DFT results

body-centered cubic vanadium (+1.5% uniaxial strain along [001], other dimensions held) was studied in DFT-PBEsol, where its basal-plane ρλ equals 3.412 10⁻¹⁶ Ω m², its ρλ along the c-axis equals 3.467 10⁻¹⁶ Ω m², its strain-induced change in total energy equals 2.354 meV atom⁻¹ and its uniaxial stress (+ tensile, − compressive) equals 3.937 GPa.

TiVC2 [P4/mmm] (on the lattice of TiNbC2) was studied in DFT-PBEsol, where its basal-plane ρλ equals 11.13 10⁻¹⁶ Ω m² and its ρλ along the c-axis equals 8.647 10⁻¹⁶ Ω m².

face-centered cubic palladium (+2.4% uniaxial strain along [001]) was studied in DFT-PBEsol, where its basal-plane ρλ equals 4.000 10⁻¹⁶ Ω m², its ρλ along the c-axis equals 4.024 10⁻¹⁶ Ω m², its strain-induced change in total energy equals 2.846 meV atom⁻¹ and its uniaxial stress (+ tensile, − compressive) equals 2.509 GPa.

Within DFT-r2SCAN, kotulskite (PdTe) [P63/mmc] (+0.75% biaxial strain in the (0001) plane) is found to have a basal-plane ρλ of 12.79 10⁻¹⁶ Ω m², a ρλ along the c-axis of 7.238 10⁻¹⁶ Ω m², a strain-induced change in total energy of 1.182 meV atom⁻¹ and an average in-plane stress (σ_xx + σ_yy)/2 (tensile > 0) of 1.183 GPa.

hcp elemental silver [P6_3/mmc] (+0.5% biaxial strain in the (0001) plane) was studied in DFT-PBEsol, where its basal-plane ρλ equals 7.956 10⁻¹⁶ Ω m², its ρλ along the c-axis equals 8.697 10⁻¹⁶ Ω m² and its average in-plane stress (σ_xx + σ_yy)/2 (tensile > 0) equals 0.943 GPa.

nickeline (NiAs) [P63/mmc] was studied in DFT-PBEsol, where its basal-plane ρλ equals 8.456 10⁻¹⁶ Ω m² and its ρλ along the c-axis equals 7.748 10⁻¹⁶ Ω m².

Within DFT-PBEsol, Ta2NbCN2 [P3m1] is found to have a basal-plane ρλ of 9.659 10⁻¹⁶ Ω m², a VRH Poisson's ratio of 0.232, a polycrystalline longitudinal sound velocity of 7.023 km/s, a S-wave velocity of the polycrystalline material of 4.150 km/s and a θ_D from elastic constants of 618.6 K.

tetragonal yttrium dicarbide [I4/mmm] was studied in DFT-r2SCAN, where its basal-plane ρλ equals 12.15 10⁻¹⁶ Ω m² and its ρλ along the c-axis equals 7.876 10⁻¹⁶ Ω m².

Within DFT-r2SCAN, copper dialuminide (CuAl2) [P4/mmm] (on the lattice of IrAl2) is found to have a basal-plane ρλ of 9.852 10⁻¹⁶ Ω m² and a ρλ along the c-axis of 8.902 10⁻¹⁶ Ω m².

Mo [Im-3m] (+1% uniaxial strain along [111]) was studied in DFT-PBE, where its basal-plane ρλ equals 5.944 10⁻¹⁶ Ω m² and its ρλ along the c-axis equals 5.885 10⁻¹⁶ Ω m².

Within DFT-PBEsol, MoSi2-type Ti2Pd [I4/mmm] is found to have a basal-plane ρλ of 10.21 10⁻¹⁶ Ω m² and a ρλ along the c-axis of 13.80 10⁻¹⁶ Ω m².

VNbCN [P3m1] (on the lattice of HfNbCN) was studied in DFT-PBEsol, where its basal-plane ρλ equals 10.35 10⁻¹⁶ Ω m² and its ρλ along the c-axis equals 8.685 10⁻¹⁶ Ω m².